compound, symmetry, case, functional, calculated energy gap at the surface [eV]
V3LaO9 (111) surface, P21/m, "terminated by a half-occupied layer of O over a half-occupied layer of O, a half-occupied layer of O and O", r²SCAN, 2.56
Hf(SeO3)2, P21/c, "(10-2) surface, ending in O over O and O", r²SCAN, 3.63